| formula | case | theory | remark | result |
|---|---|---|---|---|
| amorphous SiO2 with 4.1 OH per nm² | reaction O-H* + MoCl5 → O-MoCl4* + HCl at a full inhibitor layer of octylphosphonic acid (bound by OctPO3H2 + OH* → PC8H18O3* + H2O; 4.1 per nm²), less one molecule per cell,, 1.45 nm² cell, gas at 10 Pa | transition-state theory on r2SCAN+rVV10 | not checked against measurements; an unconfirmed saddle; one patch of a glass that a learned potential made; the reference layer relaxed to a lower form; the separated products may be too high; the slab has a lower form; with estimated vibrations | log10 of the net rate per site in s⁻¹ at 250 °C, ignoring competing reactions -4.4; log10 of the net rate per site in s⁻¹ at 400 °C, ignoring competing reactions -3.6; log10 of the net rate per site in s⁻¹ at 550 °C, ignoring competing reactions -3.1 |
| bare (0001) face of ruthenium | reaction Si(OH)(OtBu)3 → Si(OH)(OtBu)2* + OtBu* (Si(OH)(OtBu)3 = tris(tert-butoxy)(hydroxy)silane) at a full inhibitor layer of aniline (bound by aniline → C6H6N* + ½ H2; 1.9 per nm²), A = 1.57 nm², P = 10 Pa | transition-state theory on r2SCAN+rVV10 | not checked against measurements; from a constrained structure, not a true saddle; the final products' energy is unknown; the inhibitors move aside, over an unknown barrier; with estimated vibrations | log10 of the net rate per site in s⁻¹ at 150 °C, ignoring competing reactions -35.4; log10 of the net rate per site in s⁻¹ at 250 °C, ignoring competing reactions -27.9; log10 of the net rate per site in s⁻¹ at 350 °C, ignoring competing reactions -24.1 |
| pristine W-terminated WC(0001) surface | reaction Hf(NMe2)4 → C8H23HfN4* + H* (by C-H scission; Hf(NMe2)4 = tetrakis(dimethylamido)hafnium) at a full inhibitor layer of (dimethylamino)trimethylsilane (bound by SiMe3(NMe2) → SiC4H12N* + CH3*; 1.1 per nm²), A = 0.88 nm², P = 10 Pa | transition-state theory on optB88-vdW//r2SCAN+rVV10 | not checked against measurements; assumes that the H is carried off; from a constrained structure, not a true saddle; other bonds change too; with estimated vibrations | log10 of the net rate per site in s⁻¹ at 150 °C, ignoring competing reactions -0.1; log10 of the net rate per site in s⁻¹ at 250 °C, ignoring competing reactions -1.4; log10 of the net rate per site in s⁻¹ at 350 °C, ignoring competing reactions -2.3 |
| bare (100) face of TiN | reaction [C5H7O2]* + Zr(NMe2)4 → NMe2* + [C5H7O2]Zr(NMe2)3* (Zr(NMe2)4 = tetrakis(dimethylamido)zirconium) at a full inhibitor layer of acetylacetone (enol) (bound by Hacac → C5H7O2* + ½ H2; 3.4 per nm²), less one molecule per cell,, A = 1.78 nm², P = 10 Pa | transition-state theory on optB88-vdW//r2SCAN+rVV10 | not checked against measurements; from a constrained structure, not a true saddle; other bonds change too; the product can fall back, so it assumes a further step that takes 1 s; the top may be a constrained point on the way into the layer; with estimated vibrations | log10 of the net rate per site in s⁻¹ at 150 °C, ignoring competing reactions -18.1; log10 of the net rate per site in s⁻¹ at 250 °C, ignoring competing reactions -16.6 |
| amorphous HfO2 with 6.7 OH per nm² | reaction O-H* + ZrCl4 → O-ZrCl3* + HCl at a full inhibitor layer of (dimethylamino)trimethylsilane (bound by SiMe3(NMe2) + H* → SiC3H9* + C2H7N; 2.5 per nm²), less one molecule per cell,, 1.19 nm² cell, gas at 10 Pa | transition-state theory on ωB97M-V//r2SCAN+rVV10 | not checked against measurements; one patch of a glass that a learned potential made; with estimated vibrations | log10 of the net rate per site in s⁻¹ at 150 °C, ignoring competing reactions 0.7; log10 of the net rate per site in s⁻¹ at 250 °C, ignoring competing reactions 3.0; log10 of the net rate per site in s⁻¹ at 350 °C, ignoring competing reactions 4.0 |
| bare Cu(111) | reaction CoCp(CO)2 → Co(CO)2* + C5H5* (CoCp(CO)2 = dicarbonyl(cyclopentadienyl)cobalt), 0.88 nm² cell, gas at 10 Pa | transition-state theory on r2SCAN+rVV10 | this method missed its lab check on sticking probabilities; a lower path may exist; a structure isn't fully relaxed; its electronic state is in doubt; the path was followed in a higher electronic state; the product can fall back, so it assumes a further step that takes 1 s; the saddle may be that of another motion; with estimated vibrations | log10 of the net rate per site in s⁻¹ at 150 °C, ignoring competing reactions -1.4; log10 of the net rate per site in s⁻¹ at 250 °C, ignoring competing reactions -2.2; log10 of the net rate per site in s⁻¹ at 350 °C, ignoring competing reactions -3.9; log10 of the net rate per site in s⁻¹ at 450 °C, ignoring competing reactions -5.2 |
| bare (110) face of tungsten | reaction Hf(NMe2)4 → Hf(NMe2)3* + NMe2* (Hf(NMe2)4 = tetrakis(dimethylamido)hafnium) at a full inhibitor layer of 1-hexene (bound by BuCHCH2 → C6H11* + ½ H2; 3.4 per nm²), A = 1.48 nm², P = 10 Pa | transition-state theory on r2SCAN+rVV10 | not checked against measurements; from a constrained structure, not a true saddle; the final products' energy is unknown; with estimated vibrations | log10 of the net rate per site in s⁻¹ at 150 °C, ignoring competing reactions -42.9; log10 of the net rate per site in s⁻¹ at 250 °C, ignoring competing reactions -36.1; log10 of the net rate per site in s⁻¹ at 350 °C, ignoring competing reactions -31.4 |
| bare (100) face of TiC | reaction MoOCl4 → MoCl4* + O*, A = 1.21 nm², P = 10 Pa | transition-state theory on optB88-vdW//r2SCAN+rVV10 | r2SCAN+rVV10 missed its lab check on sticking probabilities; with estimated vibrations | log10 of the net rate per site in s⁻¹ at 150 °C, ignoring competing reactions -7.4; log10 of the net rate per site in s⁻¹ at 250 °C, ignoring competing reactions -3.5; log10 of the net rate per site in s⁻¹ at 350 °C, ignoring competing reactions -0.9; log10 of the net rate per site in s⁻¹ at 450 °C, ignoring competing reactions 1.0 |
| hydroxylated monoclinic ZrO2(-111), with 4.5 bridging OH per nm², carrying the product of O-H* + Mo(MeCp)(CO)2(NO) → O-Mo(CO)2(NO)* + MeCpH | reaction Mo(CO)2(NO)* + H2 → MoH(CO)2(NO)* + H* (with that H on an atom that held the fragment), A = 1.33 nm², P = 10 Pa | transition-state theory on r2SCAN+rVV10 | not checked against measurements; the product can fall back, so it assumes a further step that takes 1 s; the reference surface relaxed to a lower form | log10 of the net rate per site in s⁻¹ at 150 °C, ignoring competing reactions -2.8; log10 of the net rate per site in s⁻¹ at 250 °C, ignoring competing reactions -3.0; log10 of the net rate per site in s⁻¹ at 350 °C, ignoring competing reactions -4.1; log10 of the net rate per site in s⁻¹ at 450 °C, ignoring competing reactions -5.0 |
| wz-CoO(0001) with 5.7 bridging OH nm⁻², as a model of the native oxide on cobalt | reaction HfCp2Me2 → Hf(C5H5)2Me* + Me* (HfCp2Me2 = bis(cyclopentadienyl)dimethylhafnium), A = 1.40 nm², P = 10 Pa | transition-state theory on optB88-vdW//r2SCAN+rVV10 | r2SCAN+rVV10 missed its lab check on sticking probabilities; a lower path may exist; the product can fall back, so it assumes a further step that takes 1 s; this method nearly closes the oxide's gap | log10 of the net rate per site in s⁻¹ at 150 °C, ignoring competing reactions 3.0; log10 of the net rate per site in s⁻¹ at 250 °C, ignoring competing reactions 1.2; log10 of the net rate per site in s⁻¹ at 350 °C, ignoring competing reactions -1.2; log10 of the net rate per site in s⁻¹ at 450 °C, ignoring competing reactions -3.0 |
| model native oxide of Cu: Cu2O(100), bridging OH coverage 5.6 per nm² | reaction [C2H3O2]* + HfCl4 → Cl* + [C2H3O2]HfCl3* at a full inhibitor layer of acetic acid (bound by AcOH + OH* → C2H3O2* + H2O; 5.6 per nm²), A = 1.43 nm², P = 10 Pa | transition-state theory on HSE06-D3(BJ)//r2SCAN+rVV10 | not checked against measurements; from a constrained structure, not a true saddle; in the adsorbed product the ligand only bridges to the surface; the product can fall back, so it assumes a further step that takes 1 s; the top lies beyond the product, and no barrier on the way was located; with estimated vibrations | log10 of the net rate per site in s⁻¹ at 250 °C, ignoring competing reactions -4.1 |
| hydroxyl-covered hexagonal La2O3(0001) (OH coverage 10.0 nm⁻²) | reaction C6H6N* + H* → aniline at a full inhibitor layer of aniline (bound by aniline + OH* → C6H6N* + H2O; 3.3 per nm²), 1.20 nm² periodic slab model | transition-state theory on ωB97M-V//r2SCAN+rVV10 | r2SCAN+rVV10 missed its lab check on layers' densities and losses; other bonds change too; the loss may only thin the layer; the slab has a lower form; the surface has many forms, and lower ones may exist | log10 of the net rate per site in s⁻¹ at 150 °C, ignoring competing reactions -1.3; log10 of the net rate per site in s⁻¹ at 250 °C, ignoring competing reactions 2.5; log10 of the net rate per site in s⁻¹ at 350 °C, ignoring competing reactions 5.0; log10 of the net rate per site in s⁻¹ at 450 °C, ignoring competing reactions 6.7 |